Computed values

Task: estimate the LDA result for a Se_S center in β-gallium monosulfide [P63/mmc] (on 1 of 16 sublattice sites).
Answer: calculated largest eigenvalue gap in the neighborhood of the Fermi level 1.446 eV and calculated E_LUMO − E_HOMO 1.446 eV
Experiment gives undoped GaS (P63/mmc) a band gap of 2.5 eV.